With LDA, we obtain for LaYAuSi3 (Fmmm) a D(E) averaged from about 0.4 eV below to about 0.4 eV above EF of 0.357 states/eV per atom.